Relaxed structures from a DFT study of Pt on C's site in C (Fd-3m)

They can include metastable forms and reference structures, such as a clean host or a free molecule. Learned potentials proposed many of the starting structures, and made any amorphous part.

A periodic cell (C255Pt), relaxed in HSE06:
256
Lattice="-7.0907 7.0907 7.0907 7.0907 -7.0907 7.0907 7.0907 7.0907 -7.0907" pbc="T T T"
C 6.202 6.203 -6.197
C 7.082 5.321 -5.318
C 5.317 7.091 -5.313
C 6.2 4.431 -4.432
C 9.7 4.468 -4.447
C 4.432 6.205 -4.43
C 7.964 6.214 -4.43
C 8.839 5.335 -3.551
C 3.551 3.545 -3.543
C 5.317 5.318 -3.545
C 3.55 7.095 -3.545
C 2.673 2.661 -2.651
C 6.202 2.658 -2.659
C 4.435 4.431 -2.659
C 7.969 4.433 -2.662
C 2.671 6.214 -2.66
C 6.203 6.205 -2.661
C 4.432 7.979 -2.662
C 3.554 1.773 -1.767
C 7.087 1.771 -1.772
C 5.32 3.543 -1.774
C 8.856 3.543 -1.774
C 3.553 5.321 -1.772
C 7.089 5.316 -1.776
C 5.318 7.091 -1.777
C 3.54 8.864 -1.782
C 10.603 1.761 -1.74
C 1.805 3.551 -1.749
C 2.674 0.888 -0.875
C 6.203 0.885 -0.885
C 9.723 0.882 -0.86
C 4.438 2.659 -0.882
C 7.972 2.657 -0.884
C 2.677 4.437 -0.875
C 6.204 4.426 -0.892
C 9.751 4.424 -0.888
C 0.891 6.212 -0.881
C 4.433 6.203 -0.893
C 7.98 6.2 -0.893
C 2.647 7.979 -0.902
C 6.204 7.975 -0.894
C 4.423 9.752 -0.9
C 2.648 11.528 -0.904
C 0.968 2.655 -0.804
C 0.005 -0.002 0.014
C 3.551 0.002 0
C 7.087 -0.003 0.004
C 10.631 -0.005 0.012
C 1.82 1.775 0.048
C 5.321 1.772 0.003
C 8.85 1.771 0.013
C 3.558 3.547 0.011
C 7.09 3.543 -0.001
C 10.637 3.543 0.007
C 0.023 3.551 0.033
C 1.778 5.321 0.006
C 5.32 5.309 -0.011
C 8.866 5.314 -0.003
C 3.539 7.089 -0.014
C 1.724 8.866 -0.048
C 5.31 8.861 -0.015
C 3.521 10.642 -0.033
C 1.766 12.411 -0.006
C 2.577 9.746 0.805
C 2.653 -0.879 0.882
C 9.746 -0.891 0.893
C 0.897 0.888 0.902
C 4.437 0.885 0.891
C 7.969 0.884 0.894
C 11.522 0.884 0.894
C -0.879 2.661 0.901
C 2.687 2.658 0.915
C 6.205 2.658 0.889
C 9.747 2.657 0.891
C 0.896 4.437 0.905
C 4.438 4.432 0.889
C 7.979 4.427 0.884
C -0.888 6.214 0.899
C 2.658 6.207 0.886
C 6.205 6.184 0.861
C 0.87 7.979 0.875
C 4.413 7.979 0.86
C 0.867 11.528 0.876
C 5.322 7.069 1.742
C 3.435 8.874 1.663
C 1.739 10.642 1.749
C 3.532 -1.76 1.76
C 10.637 -1.775 1.776
C 1.772 0.002 1.779
C 5.318 -0.003 1.774
C 8.859 -0.003 1.776
C 0.004 1.773 1.782
C 3.56 1.773 1.788
C 7.087 1.771 1.776
C 10.635 1.771 1.776
C -1.771 3.545 1.779
C 1.783 3.547 1.786
C 5.321 3.546 1.775
C 8.864 3.543 1.773
C -0.001 5.321 1.781
C 3.546 5.32 1.775
C 7.095 5.312 1.768
C -1.773 7.095 1.778
C 1.758 7.089 1.768
C -0.01 8.864 1.768
C 4.15 9.886 2.378
C 6.316 7.857 2.547
C 2.632 7.979 2.641
C 6.194 -2.67 2.669
C 9.756 -2.658 2.662
C 4.428 -0.889 2.656
C 7.977 -0.89 2.663
C -0.888 0.889 2.663
C 2.663 0.885 2.665
C 6.202 0.884 2.661
C 9.748 0.885 2.66
C -2.659 2.658 2.661
C 0.89 2.659 2.666
C 4.438 2.658 2.666
C 7.974 2.658 2.658
C -0.887 4.431 2.663
C 2.661 4.432 2.666
C 6.205 4.431 2.658
C -2.658 6.205 2.66
C 0.879 6.203 2.661
C 4.432 6.203 2.66
C -0.891 7.979 2.66
C -2.658 9.749 2.66
C 0.872 9.752 2.651
C 5.317 -1.779 3.546
C -0.006 0.005 3.546
C 3.546 -0.003 3.547
C 7.089 -0.003 3.545
C -1.773 1.774 3.546
C 1.775 1.772 3.549
C 5.317 1.771 3.546
C 8.86 1.772 3.542
C -0.002 3.543 3.548
C 3.547 3.546 3.549
C 7.088 3.546 3.542
C 10.637 3.543 3.543
C -1.773 5.318 3.546
C 1.76 5.309 3.548
C 5.317 5.319 3.546
C -3.542 7.091 3.545
C -0.005 7.091 3.546
C 3.514 7.069 3.55
C -1.773 8.864 3.546
C 1.757 8.861 3.538
C -0.007 10.636 3.544
C 3.472 10.664 3.502
C 7.163 -3.517 3.589
C 8.886 -1.756 3.551
C 4.441 -2.67 4.422
C 8.026 -2.623 4.447
C 2.658 -0.89 4.428
C 6.207 -0.889 4.435
C 0.887 0.885 4.431
C 4.432 0.884 4.431
C 7.972 0.885 4.426
C -0.887 2.658 4.43
C 2.66 2.658 4.433
C 6.197 2.658 4.425
C 9.745 2.659 4.425
C -2.66 4.431 4.428
C 0.88 4.426 4.432
C 4.43 4.431 4.433
C 7.974 4.432 4.425
C -4.425 6.203 4.43
C -0.889 6.205 4.431
C 2.633 6.184 4.433
C 6.203 6.203 4.431
C -2.656 7.979 4.431
C 0.878 7.975 4.432
C 2.637 9.747 4.423
C 4.319 7.857 4.544
C 6.485 -4.296 4.713
C 3.548 -1.784 5.315
C 7.103 -1.76 5.331
C 1.776 -0.003 5.315
C 5.316 -0.003 5.317
C 8.863 0.002 5.312
C 0 1.771 5.315
C 3.548 1.771 5.315
C 7.075 1.773 5.303
C -1.775 3.545 5.312
C 1.771 3.543 5.318
C 5.314 3.546 5.316
C 8.852 3.547 5.305
C -3.546 5.321 5.31
C -0.004 5.316 5.317
C 3.54 5.312 5.323
C 7.088 5.32 5.317
C -5.305 7.089 5.324
C -1.773 7.095 5.313
C 1.76 7.086 5.323
C 5.313 7.069 5.349
C 7.2 -5.307 5.428
C 5.361 -3.517 5.391
C 6.222 -6.202 6.231
C 4.44 -4.435 6.226
C 4.435 -0.89 6.205
C 2.666 0.884 6.197
C 6.198 0.885 6.2
C 0.888 2.657 6.2
C 4.43 2.658 6.203
C 7.948 2.658 6.176
C -0.89 4.433 6.197
C 2.656 4.427 6.207
C 6.197 4.432 6.202
C -6.205 6.207 6.205
C -2.658 6.214 6.192
C 0.879 6.2 6.208
C 4.43 6.184 6.23
C 6.219 -2.623 6.254
C 5.325 -5.321 7.106
C 5.323 -1.756 7.114
C 0.004 -0.005 7.079
C 3.548 -0.003 7.087
C 7.084 0.002 7.091
C 1.785 1.771 7.078
C 5.314 1.772 7.088
C -0.002 3.543 7.084
C 3.545 3.543 7.092
C 7.077 3.547 7.08
C -1.779 5.335 7.068
C 1.769 5.314 7.094
C 5.315 5.309 7.103
C -2.675 4.468 7.928
C 4.434 -2.658 7.984
C 2.665 -0.891 7.974
C 0.912 0.882 7.951
C 4.432 0.885 7.976
C -0.896 2.656 7.956
C 2.663 2.657 7.975
C 6.197 2.659 7.973
C 0.883 4.424 7.98
C 4.431 4.426 7.983
C -0.89 6.201 7.977
C 0.032 1.761 8.831
C -1.817 3.573 8.791
C 3.548 -1.775 8.865
C 1.784 -0.005 8.859
C 3.548 1.771 8.863
C 1.779 3.543 8.865
C 5.315 3.543 8.865
C -0.004 5.307 8.867
C 2.664 -2.665 9.749
C 0.911 -0.906 9.749
C 2.666 0.884 9.75
C 0.907 2.656 9.759
C 1.784 -1.782 10.634
C 0.03 -0.021 10.632
C 1.787 1.77 10.644
Pt -1.773 1.994 10.636
C 0.912 0.889 11.541

A periodic cell (C255Pt, charge -1, net moment 3 μB), relaxed in HSE06:
256
Lattice="-7.0907 7.0907 7.0907 7.0907 -7.0907 7.0907 7.0907 7.0907 -7.0907" pbc="T T T"
C 6.201 6.202 -6.199
C 7.084 5.322 -5.317
C 5.316 7.091 -5.315
C 6.202 4.431 -4.43
C 4.432 6.205 -4.429
C 3.548 3.545 -3.544
C 7.088 3.545 -3.546
C 5.318 5.318 -3.545
C 3.551 7.097 -3.544
C 2.665 2.661 -2.656
C 4.433 4.431 -2.66
C 7.972 4.434 -2.662
C 2.672 6.217 -2.659
C 6.203 6.205 -2.661
C 4.434 7.98 -2.66
C 3.548 1.774 -1.772
C 7.088 1.771 -1.772
C 5.319 3.539 -1.779
C 8.859 3.544 -1.774
C 1.791 3.555 -1.763
C 3.551 5.322 -1.773
C 7.09 5.314 -1.778
C 1.776 7.097 -1.773
C 5.319 7.091 -1.775
C 3.545 8.865 -1.775
C 10.587 1.749 -1.724
C 2.664 0.89 -0.883
C 6.202 0.887 -0.886
C 4.433 2.658 -0.887
C 7.972 2.656 -0.883
C 2.669 4.437 -0.881
C 6.203 4.419 -0.899
C 0.891 6.215 -0.881
C 4.435 6.202 -0.891
C 2.656 7.98 -0.891
C 9.706 0.884 -0.843
C 0.929 2.662 -0.843
C -0.002 0.002 0.004
C 3.546 0.006 -0.004
C 7.084 0.001 0.004
C 10.626 -0.01 0.019
C 1.795 1.777 0.023
C 5.318 1.773 0
C 8.84 1.768 0.023
C 3.551 3.545 0.004
C 7.09 3.539 -0.004
C 0.009 3.555 0.019
C 1.777 5.323 0.005
C 5.322 5.295 -0.023
C -0.001 7.097 0.004
C 3.547 7.092 -0.003
C 1.749 8.868 -0.023
C 6.207 6.161 0.844
C 2.616 9.752 0.844
C 2.654 -0.876 0.882
C 6.201 -0.881 0.884
C 9.744 -0.892 0.897
C 0.889 0.89 0.892
C 4.432 0.888 0.887
C 7.964 0.887 0.9
C 11.52 0.884 0.893
C -0.884 2.661 0.893
C 2.672 2.658 0.9
C 6.203 2.657 0.887
C 9.747 2.656 0.892
C 0.891 4.437 0.897
C 4.435 4.427 0.884
C 7.982 4.421 0.882
C -0.887 6.217 0.9
C 2.661 6.207 0.889
C 0.881 7.98 0.884
C 4.433 7.978 0.876
C 0.876 11.528 0.882
C 5.342 7.042 1.724
C 3.496 8.887 1.725
C 3.535 -1.754 1.763
C 7.089 -1.769 1.775
C 10.636 -1.777 1.779
C 1.768 0.006 1.774
C 5.316 0.003 1.773
C 8.859 0.001 1.779
C 0 1.774 1.776
C 3.551 1.774 1.779
C 7.084 1.771 1.779
C 10.636 1.771 1.776
C -1.772 3.545 1.776
C 1.776 3.545 1.779
C 5.319 3.543 1.773
C 8.867 3.539 1.774
C -0.001 5.322 1.779
C 3.547 5.314 1.775
C 7.1 5.3 1.763
C -1.772 7.097 1.779
C 1.769 7.092 1.775
C -0.003 8.865 1.773
C -1.774 10.63 1.779
C 1.754 10.646 1.763
C 9.754 -2.656 2.663
C 2.616 -2.616 2.657
C 6.203 -2.648 2.661
C 0.873 -0.873 2.66
C 4.429 -0.88 2.657
C 7.979 -0.881 2.663
C -0.889 0.889 2.661
C 2.659 0.888 2.66
C 6.201 0.888 2.662
C 9.75 0.887 2.661
C -2.657 2.656 2.661
C 0.885 2.658 2.661
C 4.434 2.658 2.662
C 7.976 2.657 2.66
C -0.888 4.431 2.661
C 2.656 4.427 2.663
C 6.206 4.426 2.657
C -2.657 6.205 2.66
C 0.881 6.202 2.663
C 4.433 6.194 2.661
C -0.888 7.98 2.662
C 2.648 7.978 2.661
C -2.658 9.747 2.662
C 0.88 9.752 2.657
C 3.496 -3.497 3.522
C 5.318 -1.766 3.546
C 1.749 -1.75 3.541
C 8.886 -1.75 3.55
C -0.007 0.006 3.544
C 3.545 0.003 3.544
C 7.09 0.003 3.547
C -1.773 1.773 3.546
C 1.772 1.773 3.546
C 5.318 1.773 3.546
C 8.863 1.773 3.546
C -3.539 3.539 3.544
C -0.007 3.539 3.547
C 3.545 3.543 3.547
C 7.09 3.543 3.544
C -1.773 5.318 3.546
C 1.749 5.295 3.55
C 5.318 5.312 3.546
C -3.543 7.091 3.544
C -0.003 7.091 3.547
C -1.773 8.863 3.546
C 1.766 8.863 3.546
C 7.139 -3.497 3.57
C 3.496 7.042 3.57
C 4.433 -2.648 4.431
C 8.02 -2.616 4.435
C 2.656 -0.881 4.429
C 6.206 -0.88 4.434
C 0.885 0.887 4.43
C 4.434 0.888 4.43
C 7.976 0.888 4.431
C -0.889 2.656 4.431
C 2.659 2.657 4.431
C 6.201 2.658 4.43
C 9.75 2.658 4.43
C -2.658 4.431 4.43
C 0.873 4.419 4.431
C 4.429 4.426 4.434
C 7.979 4.427 4.429
C -4.427 6.202 4.429
C -0.889 6.205 4.431
C 2.616 6.161 4.435
C 6.203 6.194 4.431
C -2.658 7.98 4.429
C 0.88 7.975 4.434
C -0.888 9.747 4.43
C 2.648 9.748 4.431
C 6.4 -4.236 4.628
C 4.236 7.781 4.628
C 3.547 -1.769 5.317
C 7.1 -1.754 5.328
C 1.776 0.001 5.312
C 5.319 0.003 5.318
C 0 1.771 5.316
C 3.551 1.771 5.312
C 7.084 1.774 5.312
C -1.774 3.545 5.316
C 1.768 3.539 5.318
C 5.316 3.543 5.318
C 8.859 3.545 5.312
C -3.545 5.322 5.312
C -0.006 5.314 5.318
C 3.535 5.3 5.328
C 7.089 5.314 5.317
C -5.315 7.092 5.317
C -1.774 7.097 5.312
C 1.754 7.081 5.328
C 7.139 -5.294 5.367
C 5.342 -3.497 5.367
C 5.294 7.042 5.367
C 6.203 -6.203 6.215
C 4.433 -4.433 6.215
C 2.661 -2.662 6.202
C 6.207 -2.616 6.248
C 0.891 -0.892 6.194
C 4.435 -0.881 6.207
C -0.884 0.884 6.199
C 2.672 0.887 6.192
C 6.203 0.888 6.204
C -2.662 2.661 6.199
C 0.889 2.656 6.2
C 4.432 2.657 6.204
C 7.964 2.658 6.192
C -4.437 4.437 6.194
C -0.89 4.434 6.2
C 2.653 4.421 6.21
C 6.201 4.427 6.207
C -2.659 6.217 6.192
C 0.876 6.199 6.21
C 4.429 6.161 6.248
C 5.318 -5.318 7.097
C 3.547 -3.547 7.095
C 1.777 -1.777 7.087
C 5.322 -1.75 7.114
C 0.009 -0.01 7.073
C 3.551 0.001 7.087
C -1.773 1.773 7.085
C 1.795 1.768 7.068
C 5.318 1.773 7.091
C -0.002 3.544 7.087
C 3.546 3.539 7.095
C 7.084 3.545 7.087
C -3.555 3.555 7.073
C -5.323 5.323 7.087
C -1.777 5.341 7.068
C 1.768 5.314 7.096
C 5.313 5.295 7.114
C 0.929 0.884 7.934
C -2.662 4.475 7.934
C 4.435 -2.656 7.982
C 2.669 -0.892 7.972
C 4.433 0.887 7.978
C -0.888 2.658 7.967
C 2.664 2.656 7.975
C 6.202 2.658 7.978
C 0.883 4.429 7.98
C 4.432 4.419 7.99
C 0.048 1.749 8.815
C -1.797 3.594 8.815
C 3.551 -1.777 8.864
C 1.791 -0.01 8.854
C 3.548 1.771 8.864
C 1.776 3.544 8.865
C -0.691 0.691 9.554
C -2.855 2.855 9.555
C 0.929 -0.929 9.747
C 2.665 0.884 9.748
C 2.672 -2.672 9.751
C 0.897 2.658 9.751
C 1.795 -1.796 10.632
C 0.048 -0.049 10.613
Pt -1.773 1.773 10.636
C 1.779 1.773 10.636
C 0.897 0.888 11.521
C 0.883 -0.884 13.293

A periodic cell (C255Pt, charge +1, net moment 1 μB), relaxed in DD-r2SCAN (17.3% exact exchange):
256
Lattice="-7.0913 7.0913 7.0913 7.0913 -7.0913 7.0913 7.0913 7.0913 -7.0913" pbc="T T T"
C 6.2 6.204 -6.2
C 7.085 5.322 -5.318
C 5.316 7.091 -5.315
C 6.201 4.433 -4.432
C 4.431 6.205 -4.43
C 3.547 3.546 -3.545
C 7.086 3.546 -3.547
C 5.317 5.318 -3.546
C 3.548 7.094 -3.544
C 2.665 2.661 -2.657
C 9.729 2.662 -2.656
C 4.433 4.431 -2.661
C 7.97 4.435 -2.663
C 2.666 6.213 -2.658
C 6.203 6.205 -2.662
C 4.433 7.979 -2.66
C 2.66 9.749 -2.66
C 3.547 1.773 -1.772
C 7.086 1.771 -1.772
C 5.318 3.538 -1.78
C 8.855 3.548 -1.771
C 1.786 3.554 -1.765
C 3.548 5.321 -1.774
C 7.09 5.314 -1.78
C 1.775 7.096 -1.772
C 5.318 7.09 -1.777
C 3.545 8.864 -1.775
C 10.585 1.767 -1.721
C 2.662 0.889 -0.885
C 6.201 0.886 -0.886
C 0.916 2.669 -0.854
C 4.433 2.658 -0.887
C 7.97 2.655 -0.884
C 2.667 4.437 -0.881
C 6.204 4.417 -0.901
C 0.891 6.215 -0.88
C 4.434 6.201 -0.893
C 2.657 7.98 -0.89
C 9.71 0.882 -0.846
C -0.002 0.001 0.005
C 3.545 0.005 -0.002
C 7.085 0 0.004
C 10.626 -0.006 0.018
C 1.785 1.775 0.015
C 5.317 1.772 0
C 8.844 1.77 0.02
C 3.548 3.544 0.002
C 7.09 3.538 -0.004
C 0.006 3.556 0.018
C 1.775 5.323 0.004
C 5.321 5.291 -0.027
C -0.001 7.097 0.004
C 3.545 7.091 -0.004
C 1.758 8.867 -0.013
C 6.213 6.152 0.833
C 2.652 -0.876 0.882
C 6.2 -0.882 0.886
C 9.744 -0.891 0.897
C 0.886 0.89 0.891
C 4.431 0.889 0.887
C 7.966 0.886 0.898
C 11.519 0.884 0.896
C -0.885 2.663 0.896
C 2.666 2.66 0.895
C 6.203 2.656 0.886
C 9.747 2.655 0.893
C 0.891 4.438 0.897
C 4.434 4.425 0.883
C 7.984 4.418 0.879
C -0.886 6.216 0.898
C 2.661 6.208 0.89
C 0.882 7.982 0.886
C 4.437 7.977 0.872
C 2.626 9.761 0.857
C 0.875 11.53 0.882
C 5.339 7.027 1.708
C 3.503 8.88 1.741
C 3.534 -1.755 1.767
C 7.09 -1.768 1.774
C 10.636 -1.775 1.778
C 1.768 0.006 1.773
C 5.316 0.004 1.773
C 8.859 0 1.779
C -0.001 1.775 1.777
C 3.548 1.774 1.776
C 7.086 1.771 1.778
C 10.635 1.771 1.778
C -1.772 3.547 1.778
C 1.775 3.546 1.778
C 5.318 3.541 1.772
C 8.868 3.538 1.774
C -0.001 5.322 1.779
C 3.545 5.314 1.773
C 7.104 5.292 1.76
C -1.772 7.096 1.778
C 1.767 7.092 1.774
C -0.004 8.866 1.773
C -1.775 10.634 1.776
C 1.754 10.648 1.767
C 9.753 -2.658 2.662
C 2.619 -2.619 2.655
C 6.2 -2.642 2.664
C 0.875 -0.875 2.659
C 4.428 -0.878 2.657
C 7.977 -0.882 2.663
C -0.889 0.888 2.661
C 2.658 0.89 2.659
C 6.202 0.888 2.662
C 9.749 0.886 2.663
C -2.657 2.656 2.662
C 0.886 2.66 2.662
C 4.433 2.658 2.66
C 7.977 2.656 2.661
C -0.887 4.433 2.663
C 2.657 4.429 2.662
C 6.208 4.422 2.655
C -2.656 6.205 2.661
C 0.882 6.204 2.663
C 4.437 6.19 2.659
C -0.889 7.98 2.662
C 2.641 7.982 2.664
C -2.659 9.749 2.66
C 0.877 9.754 2.657
C 3.494 -3.495 3.54
C 1.752 -1.753 3.543
C 5.315 -1.76 3.549
C 8.877 -1.758 3.548
C -0.006 0.005 3.544
C 3.544 0.005 3.544
C 7.091 0.004 3.548
C -1.773 1.772 3.546
C 1.772 1.774 3.545
C 5.318 1.773 3.545
C 8.864 1.772 3.547
C -3.539 3.538 3.546
C -0.004 3.543 3.547
C 3.545 3.543 3.546
C 7.092 3.541 3.545
C -1.773 5.318 3.547
C 1.758 5.305 3.548
C 5.319 5.308 3.545
C -3.542 7.09 3.545
C -0.004 7.091 3.548
C -1.774 8.864 3.545
C 1.76 8.867 3.549
C 7.123 -3.503 3.562
C 3.503 7.059 3.562
C 4.428 -2.639 4.435
C 8.007 -2.627 4.442
C 2.656 -0.88 4.428
C 6.206 -0.878 4.436
C 0.886 0.888 4.429
C 4.435 0.889 4.429
C 7.977 0.889 4.433
C -0.888 2.658 4.431
C 2.66 2.658 4.431
C 6.203 2.658 4.431
C -2.658 4.431 4.431
C 0.878 4.425 4.433
C 4.429 4.426 4.434
C 7.981 4.425 4.429
C -4.426 6.201 4.429
C -0.889 6.205 4.433
C 2.626 6.175 4.442
C 6.205 6.19 4.427
C -2.659 7.979 4.431
C 0.877 7.976 4.436
C -0.89 9.747 4.429
C 6.331 -4.26 4.604
C 4.26 7.851 4.604
C 3.543 -1.764 5.321
C 7.097 -1.755 5.329
C 1.777 0.001 5.311
C 5.319 0.005 5.32
C 0.001 1.772 5.314
C 3.552 1.773 5.311
C 7.088 1.774 5.316
C -1.774 3.546 5.316
C 1.77 3.543 5.317
C 5.318 3.543 5.319
C 8.861 3.544 5.316
C -3.545 5.321 5.316
C -0.005 5.316 5.319
C 3.537 5.304 5.327
C 7.091 5.314 5.319
C -5.315 7.091 5.319
C -1.775 7.094 5.316
C 1.754 7.085 5.329
C 7.123 -5.302 5.361
C 5.323 -3.494 5.37
C 5.302 7.059 5.361
C 6.2 -6.2 6.223
C 4.428 -4.429 6.226
C 2.66 -2.66 6.204
C 6.209 -2.619 6.245
C 0.893 -0.894 6.191
C 4.435 -0.88 6.208
C -0.883 0.882 6.195
C 2.674 0.887 6.19
C 6.205 0.89 6.206
C -2.662 2.661 6.199
C 0.89 2.656 6.198
C 4.433 2.658 6.204
C 7.969 2.66 6.198
C -4.438 4.437 6.197
C -0.89 4.433 6.202
C 2.654 4.424 6.21
C 6.202 4.429 6.206
C -2.661 6.213 6.198
C 0.875 6.2 6.211
C 4.421 6.175 6.238
C 5.315 -5.316 7.104
C 3.543 -3.544 7.1
C 1.777 -1.778 7.087
C 5.32 -1.753 7.111
C 0.012 -0.013 7.065
C 3.553 0.001 7.087
C -1.772 1.772 7.081
C 1.799 1.77 7.064
C 5.319 1.774 7.091
C 0 3.546 7.087
C 3.547 3.543 7.094
C 7.086 3.546 7.089
C -3.554 3.554 7.077
C -5.323 5.323 7.088
C -1.776 5.333 7.078
C 1.768 5.315 7.096
C 5.315 5.305 7.106
C 0.939 0.878 7.925
C -2.67 4.465 7.948
C 4.435 -2.657 7.985
C 2.673 -0.894 7.971
C 4.435 0.888 7.978
C -0.887 2.654 7.963
C 2.665 2.656 7.974
C 6.202 2.66 7.978
C 0.883 4.43 7.981
C 4.431 4.425 7.986
C 0.064 1.752 8.8
C -1.79 3.588 8.832
C 3.553 -1.777 8.865
C 1.798 -0.013 8.851
C 3.55 1.772 8.863
C 1.777 3.546 8.864
C -0.638 0.638 9.502
C -2.831 2.831 9.624
C 0.939 -0.94 9.742
C 2.669 0.882 9.747
C 2.674 -2.675 9.751
C 0.901 2.654 9.75
C 1.799 -1.8 10.634
C 0.064 -0.065 10.616
Pt -1.71 1.709 10.573
C 1.782 1.772 10.636
C 0.901 0.886 11.518
C 0.883 -0.884 13.294
